First-principles data

* BaCa2GaO4F in I4/mcm: DD-r2SCANH calculated Eg (direct) 7.371 eV